DFT results

Compound, Symmetry, System, Functional, Remark, Result
Li2ZnThTe4, P2/m, -, PET-OMat-S (machine-learned potential), -, formation energy -0.85 eV/atom
GaCuPdBa, R3m, -, HSE, -, min. optical phonon freq. at Γ (imag. as negative) 43.47 1/cm
BaRbAs, F-43m, -, PET-OMAD-S (machine-learned potential), -, polycrystalline longitudinal sound velocity 2.575 km/s; shear sound speed (polycrystalline) 1.435 km/s; Debye temperature from elastic wave velocities 138.4 K
ZrCo2Ge2, I4/mmm, +0.8% (110) biaxial strain, r²SCAN, -, calculated electronic band gap 0.00 eV
AlSiO3, P-31m, -, HISS, -, average volume per atom 10.6 Å³/atom
AuKC2, P4_2/mmc, -, optB88-vdW, -, average volume per atom 24.6 Å³/atom
Ca3Nb2O8, R-3m, -, GGA-PBEsol, without LO-TO splitting, highest Γ-point phonon frequency 894 1/cm
BaSbBi, Cmmm, at 4.5 GPa, LDA, doubtful, electronic density of states near the Fermi level (within about 0.2 eV) 0.352 states/eV per atom
Cu5Mn, Cmmm, -, GGA-PBEsol, -, calculated electronic band gap 0.00 eV
NbSi2C3, Imm2, -, GGA-PBEsol, -, K_0 206 GPa
TaB, Cmcm, -, HSE, -, min. optical phonon freq. at Γ (imag. as negative) 165.2 1/cm
RhLiAg2H6, Fm-3m, -, RPA@r²SCAN, -, formation energy 0.05 eV/atom